First-principles data

According to PET-OMat-S (machine-learned potential), monoclinic PdNiGeSi (Pm) (+4.5% biaxial strain parallel to (001), zero out-of-plane strain) has an energy relative to the unstrained cell of 48.28 meV/atom and a mean in-plane stress, positive in tension of 10.63 GPa.
At the PBEsol level, tetragonal CoNiRuAl (I-4m2) shows a formation energy of -0.17 eV/atom.
At the PBE level, rhombohedral Ta4C3 (R3m) shows a density of states within about 0.2 eV of the Fermi level of 0.234 states/eV per atom.
At the PBEsol level, CuCr2S4 (Fd-3m) shows a theoretical band gap of 0.00 eV. In experiments on CuCr2S4 (Fd-3m), the band gap is 0 eV (spinel, metallic, no gap).
According to PBEsol, Y2Sc2GaN5 (Cm) has a hole mass (harmonic mean over directions) of 0.623 m_e.
According to PW91, monoclinic HfZr2TiN4 (Cm) (remark: doubtful: it includes the strain energy of another functional's geometry) has a formation energy of -1.94 eV/atom.
At the r2SCAN level, orthorhombic TaNbW2S8 (Pmm2) shows a density of states within about 0.4 eV of the Fermi level of 0.331 states/eV per atom.
At the LDA level, trigonal TaWSe4 (P-3m1) shows a density of states within about 0.4 eV of the Fermi level of 0.356 states/eV per atom.
At the r2SCAN level, HgCdSTe (P-4m2) shows a volume of 30.3 Å³/atom.
According to PBEsol, Co4B3 (C2/c) (+1% uniaxial strain along [100]) has a theoretical band gap of 0.00 eV.
At the HSE06@PBE level, tetragonal LaYAl2O6 (I-42m) (under 4.5 GPa) shows a theoretical band gap of 5.47 eV.
At the PET-MAD-S 1.6+D3(BJ) (machine-learned potential) level, PbS2 (P42/nmc) shows a lowest optical phonon at the zone centre (negative if imaginary) of 39.17 cm⁻¹.